Computed values

DFT-HSE06 run on tin-doped tetragonal-phase ZrO2 (P42/nmc), doping level 37.5% of cation sites, relaxed lattice parameters and positions (zero stress), one Zr20Sn12O64 SQS, no configurational averaging (remark: not checked against measurements; the tetragonal cell is distorted, and is tetragonal only on average) finished: mean optical permittivity = 4.42
DFT (LDA) run on Dy-doped tetragonal (P42/nmc) ZrO2 with Dy on 12.5% of cation sites and compensating vacancies on 3.12% of O sites, relaxed lattice parameters and positions (zero stress), one Zr28Dy4O62 SQS, no configurational averaging (remark: not checked against measurements) finished: mean optical permittivity = 5.43
r2SCAN+rVV10 run on tetragonal (P42/nmc) ZrO2 with La on 3.12% of the cation sites, Al on 3.12% of the cation sites and compensating vacancies on 1.56% of the O sites, stress-free, one quasi-random Zr30LaAlO63 cell (remark: not checked against measurements) finished: mean optical permittivity = 5.02
DFT (LDA) run on monoclinic Hf0.5Zr0.5O2, space group P21/c, with Sn substituted on 12.5% of the cation sublattice, relaxed lattice parameters and positions (zero stress), one Hf14Zr14Sn4O64 SQS, no configurational averaging (remark: not checked against measurements) finished: mean optical permittivity = 5.12
DFT-PBEsol run on B-doped m-Hf0.5Zr0.5O2 (P21/c), 12.5 cat% B, with 3.12% compensating O vacancies, relaxed lattice parameters and positions (zero stress), one Hf14Zr14B4O62 SQS, no configurational averaging (remark: not checked against measurements) finished: mean optical permittivity = 4.77
DFT-HSE06 run on tetragonal polymorph of ZrO2 (P42/nmc) with 6.25% of its cation sites taken by La and 6.25% by V, relaxed lattice parameters and positions (zero stress), one Zr28La2V2O64 SQS, no configurational averaging (remark: not checked against measurements; the tetragonal cell is distorted, and is tetragonal only on average) finished: mean optical permittivity = 4.73
DFT-HSE06 run on polar orthorhombic (Pca21) Hf0.5Zr0.5O2 with Nb on 12.5% of the cation sites and compensating vacancies on 3.12% of the cation sites, stress-free, one quasi-random Zr14Hf13Nb4O64 cell (remark: not checked against measurements) finished: mean optical permittivity = 4.65
DFT-HSE06 run on aluminum- and gallium-doped Pca2_1 ZrO2 with the two dopants on 3.12% and 3.12% of the cation sites respectively and 1.56% of the O sites vacant for charge compensation, relaxed lattice parameters and positions (zero stress), one Zr30AlGaO63 SQS, no configurational averaging (remark: not checked against measurements) finished: mean optical permittivity = 4.60
DFT (LDA) run on polar orthorhombic (Pca21) ZrO2 with Lu on 3.12% of the cation sites and Ta on 3.12% of the cation sites, stress-free, one quasi-random Zr30LuTaO64 cell (remark: not checked against measurements) finished: mean optical permittivity = 5.50
DFT-PBEsol run on Y-doped tetragonal (P42/nmc) ZrO2 with Y on 6.25% of cation sites and compensating vacancies on 1.56% of O sites, in-plane lattice fixed to the polar phase's (111) plane at +1% biaxial strain, most stable orientation of this phase, one Zr30Y2O63 special quasirandom structure (remark: not checked against measurements) finished: mean optical permittivity = 5.46
r2SCAN+rVV10 run on Mn-doped polar orthorhombic HfO2 (Pca2₁) with Mn on 6.25% of cation sites and charge-compensating vacancies on 3.12% of O sites, relaxed lattice parameters and positions (zero stress), one Hf30Mn2O62 SQS, no configurational averaging (remark: not checked against measurements) finished: mean optical permittivity = 4.70
DFT (LDA) run on tetragonal (P42/nmc) ZrO2 with Ce on 12.5% of the cation sites, with the dopants clustered on neighbouring sites, stress-free, Zr28Ce4O64 cell (remark: not checked against measurements) finished: mean optical permittivity = 5.90
DFT-HSE06 run on silicon-doped tetragonal-phase Hf0.5Zr0.5O2 (P42/nmc), doping level 9.38% of cation sites, relaxed lattice parameters and positions (zero stress), one Zr15Hf14Si3O64 SQS, no configurational averaging (remark: not checked against measurements; the tetragonal cell is distorted, and is tetragonal only on average; the cell is held, and may deform if free) finished: mean optical permittivity = 4.43
DFT (LDA) run on Zn-doped tetragonal (P42/nmc) Hf0.5Zr0.5O2 with Zn on 3.12% of cation sites and compensating vacancies on 1.56% of O sites, in-plane lattice fixed to the polar phase's (111) plane at -2% biaxial strain, most stable orientation of this phase, one Zr16Hf15ZnO63 special quasirandom structure (remark: not checked against measurements; the tetragonal cell is distorted, and is tetragonal only on average) finished: mean optical permittivity = 5.28
DFT-PBEsol run on Ca-doped tetragonal (P42/nmc) Hf0.5Zr0.5O2 with Ca on 3.12% of cation sites and compensating vacancies on 1.56% of O sites, in-plane lattice fixed to the polar phase's (111) plane at -2% biaxial strain, most stable orientation of this phase, one Zr16Hf15CaO63 special quasirandom structure (remark: not checked against measurements; the tetragonal cell is distorted, and is tetragonal only on average) finished: mean optical permittivity = 5.29
DFT-HSE06 run on Zn-doped tetragonal (P42/nmc) Hf0.5Zr0.5O2 with Zn on 3.12% of cation sites and compensating vacancies on 1.56% of O sites, relaxed lattice parameters and positions (zero stress), one Zr16Hf15ZnO63 SQS, no configurational averaging (remark: not checked against measurements; the tetragonal cell is distorted, and is tetragonal only on average) finished: mean optical permittivity = 4.53
DFT (LDA) run on layer-doped Pca21 HfO2 (Sr cation fraction 6.25%, adjacent cation planes parallel to the ab plane filled in succession, charge compensated by vacancies on 3.12% of the O sublattice), no external stress, supercell composition Hf30Sr2O62 (remark: not checked against measurements) finished: mean optical permittivity = 5.04
r2SCAN+rVV10 run on tetragonal polymorph of Hf0.5Zr0.5O2 (P42/nmc) with 6.25% of its cation sites taken by Al and 3.12% by W, relaxed lattice parameters and positions (zero stress), one Zr15Hf14Al2WO64 SQS, no configurational averaging (remark: not checked against measurements; the tetragonal cell is distorted, and is tetragonal only on average; the cell is held, and may deform if free) finished: mean optical permittivity = 4.84
r2SCAN+rVV10 run on ZrO2 (polar orthorhombic, No. 29) doped with Al and Ta on 6.25% and 6.25% of the cation sites respectively, relaxed lattice parameters and positions (zero stress), one Zr28Al2Ta2O64 SQS, no configurational averaging (remark: not checked against measurements) finished: mean optical permittivity = 5.00
DFT (LDA) run on tin-doped tetragonal-phase Hf0.5Zr0.5O2 (P42/nmc), doping level 6.25% of cation sites, in-plane lattice fixed to the polar phase's (001) plane at 0% biaxial strain, most stable orientation of this phase, one Hf15Zr15Sn2O64 special quasirandom structure (remark: not checked against measurements) finished: mean optical permittivity = 5.34
DFT (LDA) run on Gd,Si-codoped t-HfO2 (P42/nmc) with 6.25% Gd and 3.12% Si on the cation sublattice and 1.56% of O sites vacant for charge compensation, relaxed lattice parameters and positions (zero stress), one Hf29Gd2SiO63 SQS, no configurational averaging (remark: not checked against measurements; the cell is held, and may deform if free) finished: mean optical permittivity = 5.10
DFT-r2SCAN run on tetragonal polymorph of Hf0.5Zr0.5O2 (P42/nmc) with 3.12% of its cation sites taken by Lu and 3.12% by Ta, relaxed lattice parameters and positions (zero stress), one Hf15Zr15LuTaO64 SQS, no configurational averaging (remark: not checked against measurements) finished: mean optical permittivity = 4.90
DFT-PBEsol run on polar orthorhombic (Pca21) Hf0.5Zr0.5O2 with Ho on 6.25% of the cation sites and compensating vacancies on 1.56% of the O sites, stress-free, one quasi-random Hf15Zr15Ho2O63 cell (remark: not checked against measurements) finished: mean optical permittivity = 5.25
DFT-HSE06 run on tetragonal polymorph of ZrO2 (P42/nmc) with 9.38% of its cation sites taken by Al and 9.38% by V, relaxed lattice parameters and positions (zero stress), one Zr26Al3V3O64 SQS, no configurational averaging (remark: not checked against measurements; the tetragonal cell is distorted, and is tetragonal only on average; the cell is held, and may deform if free) finished: mean optical permittivity = 4.68
DFT-r2SCAN run on Ca-doped tetragonal (P42/nmc) ZrO2 with Ca on 3.12% of cation sites and compensating vacancies on 1.56% of O sites, in-plane lattice fixed to the polar phase's (001) plane at -3% biaxial strain, most stable orientation of this phase, one Zr31CaO63 special quasirandom structure (remark: not checked against measurements) finished: mean optical permittivity = 5.01
r2SCAN+rVV10 run on Co-doped polar orthorhombic ZrO2 (Pca2₁) with Co on 3.12% of cation sites and charge-compensating vacancies on 1.56% of O sites, relaxed lattice parameters and positions (zero stress), one Zr31CoO63 SQS, no configurational averaging (remark: not checked against measurements) finished: mean optical permittivity = 5.04
r2SCAN+rVV10 run on Hf0.5Zr0.5O2 (polar orthorhombic, No. 29) doped with Ca and Nb on 6.25% and 12.5% of the cation sites respectively, relaxed lattice parameters and positions (zero stress), one Hf13Zr13Nb4Ca2O64 SQS, no configurational averaging (remark: not checked against measurements) finished: mean optical permittivity = 5.03
r2SCAN+rVV10 run on monoclinic (P21/c) ZrO2 with Gd on 18.8% of the cation sites and compensating vacancies on 4.69% of the O sites, stress-free, one quasi-random Zr26Gd6O61 cell (remark: not checked against measurements) finished: mean optical permittivity = 4.67
DFT-PBEsol run on cerium-doped HfO2 in the polar Pca2_1 phase, Ce on 6.25% of cation sites, relaxed lattice parameters and positions (zero stress), one Hf30Ce2O64 SQS, no configurational averaging (remark: not checked against measurements) finished: mean optical permittivity = 5.32
DFT-HSE06 run on tetragonal ZrO2 in P42/nmc with non-compensating O vacancies at 3.12% of the O sites, no external stress, supercell composition Zr32O62 (remark: not checked against measurements) finished: mean optical permittivity = 5.14
DFT-PBEsol run on yttrium and scandium co-doped monoclinic HfO2 (P21/c) on 6.25% and 6.25% of cation sites respectively, with 3.12% of O sites vacant for charge compensation, relaxed lattice parameters and positions (zero stress), one Hf28Y2Sc2O62 SQS, no configurational averaging (remark: not checked against measurements) finished: mean optical permittivity = 4.83
DFT-r2SCAN run on monoclinic (P21/c) ZrO2 with In on 12.5% of the cation sites and Ta on 12.5% of the cation sites, stress-free, one quasi-random Zr24In4Ta4O64 cell (remark: not checked against measurements) finished: mean optical permittivity = 4.87